First-principles data

Compound	Space group	Case	Theory	Remark	Result
Mg/Ta co-substituted Pca2₁ Hf$_{0.5}$Zr$_{0.5}$O$_{2}$ (Mg on 6.25% of cation sites, Ta on 12.5% of cation sites)	-	stress-free, one quasi-random Hf13Zr13Ta4Mg2O64 cell	DFT-LDA	not checked against measurements	VRH bulk modulus 218 GPa; modulus of rigidity (Hill average) 109 GPa
cleavage of CHNH* into HCN* and H* on the Al/Cu-terminated (101) surface of θ-phase CuAl$_{2}$	-	-	rev-vdW-DF2	not checked against measurements	Δ$_{r}$E for separately adsorbed species 0.07 eV
baddeleyite-type hafnium dioxide	-	point defect Ni$_{\mathrm{i}}$, net spin 0 μB at charge +2 and 1 μB at charge +1	DD-r2SCAN	a lower electronic state was found; the host also self-traps holes; such values missed their lab check	photon energy of vertical emission on hole capture at charge +1, if radiative 1.70 eV; vertical absorption energy for exciting a valence band electron to the defect at charge +2 4.49 eV
bare Ag(100) following oxygen adsorption, 12.0 × 10¹⁴ cm⁻² O added	-	reaction O(g) → O(surface), 1.33 nm² cell	rev-vdW-DF2//r2SCAN+rVV10	r2SCAN+rVV10 missed its lab check; a rebuilt layer, which a real surface needn't reach	ΔE$_{r}$ averaged over coverage from 0 to this value -3.55 eV
hydroxylated α-cristobalite SiO$_{2}$(101) (single silanols, 4.9 OH/nm²)	-	reaction O-GaEt2* + N2O → O-GaEt(OEt)* + N2 (oxidant's insertion; following O-H* + GaEt3 → O-GaEt2* + C2H6; the grafted Ga is bonded to one O and one OH of the surface), 1.63 nm² cell	r2SCAN+rVV10	charges from the smooth valence density	Bader charge Q$_{B}$ (reacting Ga, TS) 1.50 e; Bader charge Q$_{B}$ (reacting C, TS) -0.24 e; Bader charge Q$_{B}$ (reacting N, TS) -0.01 e; Bader charge Q$_{B}$ (reacting O, TS) -0.58 e
dititanium nitride (Ti$_{2}$N)	P4$_{2}$/mnm, No. 136	I at a vacancy trap on the Ti sublattice, I next to 8 Ti and 2 N, host N displaced off the lattice sites, including the vacancy's formation, I taken from HI with release of H2, removed Ti referred to the pure element	RPBE on rescaled r2SCAN geometries	not checked against measurements	solution energy without ZPE correction 5.27 eV; solution energy including r2SCAN zero-point energy 5.29 eV
amorphous indium gallium oxide with an atomic In:Ga ratio of 2:1	-	Ga atom (bonded to 4 O; 3.55 Å from the defect) at an O vacancy holding one H (charge -1; as H on metal; the missing O was bonded to 2 In and 1 Ga; nearest metals Ga at 1.5 Å, In at 2.0 Å, In at 2.6 Å, In at 3.2 Å and Ga at 3.2 Å)	HSE06 on r2SCAN geometries	such values missed their lab check; a learned potential made the glass; it may ionize in a larger cell; metals trap two of the electrons, and in HSE06 such forms are almost never as stable as charge +1	⁷¹Ga C_Q 17.2 MHz
copper atom occupying an interstitial hole at the (10-11) twin grain boundary in WC-type TaN	-	one solute atom per 0.90 nm²	RPBE	not checked against measurements	minimum segregation energy over all sites, referenced to an interstitial site in bulk TaN (negative = attractive) -2.75 eV
amorphous In-Ga-Zn oxide (In:Ga:Zn = 2:1:3)	-	Ga atom (bonded to 5 O at 1.89 to 2.03 Å), defect-free, quenched sample 4	HSE06 on r2SCAN geometries	such values missed their lab check; a learned potential made the glass	⁷¹Ga C_Q 22.2 MHz
silicon dangling bond back-bonded to three silicon atoms near the interface of HfSiO$_{4}$ with Si(001)	-	0.6 Å into the Si from interface 1, the upper (001) face of Si against HfSiO4, total charge 0, reaction: Si-H → H in one of that atom's back bonds	HSE06 hybrid DFT	one path at one site in one model; this method missed its lab check	ΔE‡ (forward) 1.77 eV; activation energy for the reverse reaction, E$_{a}$,r 0.15 eV; energy of reaction (final minus initial state) 1.63 eV
single Ta atom adsorbed on Al(100)	-	-	transition-state theory on r2SCAN+rVV10	this method missed its lab check on barriers; a lower site may have been missed; the adatom is metastable, as it's lower once it enters or rearranges the surface; the prefactor is assumed, and may be tenfold off; only a scale, as the barrier is under 3 kT	exchange frequency per pathway with a surface atom at 400 °C 1.1e+12 s⁻¹
clean (111) surface of iridium	-	band of the wag of CH2 bonded to C and Ir (mixed with the rock of CH3 bonded to C; one mode per cell) at the reacting site after the step ZnEt2 → ZnEt* + Et*, 1.0 nm² cell	rev-vdW-DF2	not checked against measurements; the product may have lower forms	surface-normal component of the infrared intensity per cell 8.2 km/mol